Computed values

clean (111) facet of Rh, MoO2Cl2 adsorbed, supercell area of 0.99 nm² by r2SCAN+rVV10 (remark: r2SCAN+rVV10's magnetism here may be an artefact) → shortest distance from the molecule's Mo to the surface's Rh 2.66 Å, shortest distance from the molecule's Cl to the surface's Rh 2.37 Å, shortest distance from the molecule's O to the surface's Rh 2.08 Å, max. Δd/d0 of the molecule's Mo-Cl bonds on adsorption 10 %, net charge of the adsorbed molecule by Bader charge analysis -0.57 e